Simulation summary

rev-vdW-DF2//r²SCAN+rVV10 predicts that the reaction BH2* → BH* + H* (decomposition of an adsorbed fragment; the group's H moves to a surface Si atom that is three or more bonds from its site, and its B atom bonds to a surface Si atom that is two bonds from its site) at the two atoms of one dimer (Si-BH2 and Si-H) on otherwise clean Si(001)-2×1, with one Ge atom just under the site (2.36 nm² cell) (remark: r2SCAN+rVV10 missed its lab check on barriers; a spin crossing wasn't calculated; a structure isn't fully relaxed; the path was followed in a higher electronic state; the surface rearranged as it relaxed) has an activation barrier of 1.81 eV and a reverse barrier of 2.08 eV.
r²SCAN-D4//ωB97X-D3(BJ) gives the gas-phase ion-pair formation e⁻ + GeF4(thf) → GeF3(thf)⁺ + F⁻ + e⁻ (thf: tetrahydrofuran) (remark: not checked against measurements) a thermochemical threshold energy at 0 K of 8.66 eV.
r²SCAN+rVV10 gives the etch step (*NH)SiF3 + H2O(g) → *NH2 + SiF3(OH)(g) (H2O breaking the last Si-N back bond) on OH-terminated SiO2(101) (α-cristobalite, single silanols, 4.9 OH nm⁻²) (1.63 nm² surface cell) a zero-point correction to the activation barrier (from the adsorbed state) of -0.07 eV, a zero-point correction to the transition-state energy (relative to the separated reactants) of 0.02 eV, a zero-point correction to the adsorption energy before reaction of 0.09 eV and a zero-point correction to the reaction energy (from the separated reactants to the separated products) of 0.04 eV.
r²SCAN predicts that an In atom (bonded to 5 O; 3.96 Å from the defect) at interstitial H (charge +1; as a hydroxyl; nearest metals Zn at 2.4 Å, Zn at 2.4 Å, In at 2.7 Å, In at 2.7 Å and In at 2.7 Å) in low-density non-crystalline InGaZnO4 (mass density 5.24 g/cm³) (remark: such values missed their lab check, which had only other elements; a learned potential made the glass) has a quadrupole coupling C_Q of ¹¹⁵In of 271 MHz and a field-gradient asymmetry η of 0.61.